{"compound": "YAuSi(001) slab", "space_group": "Pnma, no. 62", "system": "11.6 Å film", "method": "PBEsol", "D(E) averaged from about 0.2 eV below to about 0.2 eV above EF [states/eV per atom]": 0.613}
{"compound": "ZrOsAs", "space_group": "P-62m", "system": "(10-10) surface, 5.7 Å film", "method": "r²SCAN", "D(E) averaged from about 0.2 eV below to about 0.2 eV above EF [states/eV per atom]": 0.633}
{"compound": "AuAl(001) slab", "space_group": "P4/nmm, no. 129", "system": "21.0 Å film", "method": "r2SCAN+D4", "D(E) averaged from about 0.2 eV below to about 0.2 eV above EF [states/eV per atom]": 0.242}
{"compound": "Fe₅Ir(101) slab", "space_group": "P4/mmm, no. 123", "system": "10.7 Å film", "method": "r²SCAN", "D(E) averaged from about 0.2 eV below to about 0.2 eV above EF [states/eV per atom]": 0.563, "spin polarization near the Fermi level [%]": -41.98, "maximum local spin moment [Bohr magnetons]": 3.304}
{"compound": "Mo₄Rh₅Zn(101) slab", "space_group": "P4/mmm, no. 123", "system": "8.1 Å film", "method": "HISS", "D(E) averaged from about 0.2 eV below to about 0.2 eV above EF [states/eV per atom]": 0.574}
{"compound": "MnCo₄Ni₄", "system": "(100) film, about 11 Å thick (on the ordered crystal's own axes), with Fe for the outermost Ni", "method": "PBEsol", "D(E) averaged from about 0.2 eV below to about 0.2 eV above EF [states/eV per atom]": 1.274, "spin polarization near the Fermi level [%]": -46.00, "maximum local spin moment [Bohr magnetons]": 2.926}
{"compound": "ZrCoNiZn(110) slab", "space_group": "F4̄3m, no. 216", "system": "8.5 Å film", "method": "r²SCAN", "D(E) averaged from about 0.2 eV below to about 0.2 eV above EF [states/eV per atom]": 0.669}
{"compound": "Ga3NAsSb", "space_group": "Imm2", "method": "HSE06", "D(E) averaged from about 0.2 eV below to about 0.2 eV above EF [states/eV per atom]": 0.155}
{"compound": "B11 TiAu(100) slab", "system": "6.6 Å film", "method": "HSE06", "D(E) averaged from about 0.2 eV below to about 0.2 eV above EF [states/eV per atom]": 0.689}
{"compound": "Sr2Pt2Al3", "space_group": "C2/m", "system": "(100) surface, 14.6 Å film", "method": "r2SCAN+SOC", "D(E) averaged from about 0.2 eV below to about 0.2 eV above EF [states/eV per atom]": 0.478}
{"compound": "Ca₂AuGa(010) slab", "space_group": "Amm2, no. 38", "system": "8.2 Å film", "method": "PBEsol+D3", "D(E) averaged from about 0.2 eV below to about 0.2 eV above EF [states/eV per atom]": 0.868}
{"compound": "Au₅Ag₄Al(110) slab", "space_group": "P4/mmm, no. 123", "system": "4.2 Å film", "method": "r²SCAN", "D(E) averaged from about 0.2 eV below to about 0.2 eV above EF [states/eV per atom]": 0.321}
{"compound": "BaMg₃(110) slab", "space_group": "Fm3̄m, no. 225", "system": "5.5 Å film", "method": "PBEsol", "remark": "doubtful", "D(E) averaged from about 0.2 eV below to about 0.2 eV above EF [states/eV per atom]": 0.938}
{"compound": "La₂NiGaSi₂", "space_group": "Imm2, no. 44", "method": "r²SCAN", "D(E) averaged from about 0.2 eV below to about 0.2 eV above EF [states/eV per atom]": 0.543}
{"compound": "Zr₂Ti₂BiSb(100) slab", "space_group": "I4mm, no. 107", "system": "7.9 Å film", "method": "PBEsol", "D(E) averaged from about 0.2 eV below to about 0.2 eV above EF [states/eV per atom]": 1.262}
{"compound": "Sc₂PtPd(110) slab", "space_group": "Fm3̄m, no. 225", "system": "9.2 Å film", "method": "HSE06", "remark": "doubtful", "D(E) averaged from about 0.2 eV below to about 0.2 eV above EF [states/eV per atom]": 0.464}